DFT results

| Crystal | Space group | Case | Theory | Remark | Result | experimental value |
|---|---|---|---|---|---|---|
| hexagonal intermetallic BaMg3 | P6_3/mmc | - | mBEEF | - | N(E) within ~0.2 eV of E_F 0.909 states/eV per atom | - |
| rhombohedral intermetallic Ca2AuZn3 | R-3m | - | r2SCAN | - | N(E) within ~0.2 eV of E_F 0.480 states/eV per atom; direction-averaged Drude plasma frequency 6.055 eV; free-carrier plasma energy in the ab plane 6.182 eV; Drude plasma frequency for light polarized along c 5.792 eV; ρ × λ (directional average) 11.01 10⁻¹⁶ Ω m²; ρλ figure of merit for basal-plane transport 10.27 10⁻¹⁶ Ω m² | - |
| monoclinic Nb2O3 (niobium oxide) | C2/c | - | HSE06 | - | N(E) within ~0.2 eV of E_F 0.156 states/eV per atom | - |
| Ta3V2CN4 | P-6m2 | - | SCAN | - | N(E) within ~0.2 eV of E_F 0.391 states/eV per atom | - |
| Mn2SnS4 | Cmmm | +2.25% shear strain between [010] and [100] | PBEsol | - | N(E) within ~0.2 eV of E_F 0.119 states/eV per atom; highest spin magnetic moment among all atomic sites 4.110 Bohr magnetons; E_strain 1.102 meV/atom; shear component of the stress tensor 0.835 GPa | - |
| tetragonal intermetallic TaTiMo3 | I4mm | - | PBEsol | - | N(E) within ~0.2 eV of E_F 0.834 states/eV per atom; shear modulus (VRH average) 78.24 GPa; Hill Young's modulus E_H 210.3 GPa; C11 382.7 GPa; C12 149.2 GPa; C13 148.7 GPa | - |
| tetragonal intermetallic RuPt2RhAl2 | P-4m2 | - | mBEEF | - | N(E) within ~0.2 eV of E_F 1.006 states/eV per atom | - |
| tetragonal CaPt3B (calcium platinum boride) | P4mm | fixed LaPt3B cell | r2SCAN | - | N(E) within ~0.2 eV of E_F 0.345 states/eV per atom; direction-averaged Drude plasma frequency 4.740 eV; free-carrier plasma energy in the ab plane 4.633 eV; Drude plasma frequency for light polarized along c 4.947 eV; ρ × λ (directional average) 14.79 10⁻¹⁶ Ω m²; ρλ figure of merit for basal-plane transport 16.28 10⁻¹⁶ Ω m² | - |
| CaAuB | P-6m2 | - | N12 | - | N(E) within ~0.2 eV of E_F 0.604 states/eV per atom; direction-averaged Drude plasma frequency 6.514 eV; free-carrier plasma energy in the ab plane 7.385 eV; Drude plasma frequency for light polarized along c 4.272 eV; ρ × λ (directional average) 8.901 10⁻¹⁶ Ω m²; ρλ figure of merit for basal-plane transport 7.596 10⁻¹⁶ Ω m² | - |
| tetragonal LaPtGe3 (lanthanum platinum germanide) | I4mm | uniaxially strained by -1.5% along [001] | MGGAC | - | N(E) within ~0.2 eV of E_F 0.255 states/eV per atom | - |
| 4H-Cu | P63/mmc | - | PBEsol | - | N(E) within ~0.2 eV of E_F 0.312 states/eV per atom; direction-averaged Drude plasma frequency 8.716 eV; free-carrier plasma energy in the ab plane 8.716 eV; Drude plasma frequency for light polarized along c 8.717 eV; ρ × λ (directional average) 6.696 10⁻¹⁶ Ω m²; ρλ figure of merit for basal-plane transport 6.561 10⁻¹⁶ Ω m² | Cu (Fm-3m): plasma energy 9.3 eV (bulk), plasma energy 9.04 eV (unscreened Drude value) |
| ZnP2 | P63/mmc | on the lattice of HgP2 | HSE06 | doubtful: it relaxed to a cell whose proportions differ from the given one's by over 8% | N(E) within ~0.2 eV of E_F 0.076 states/eV per atom | - |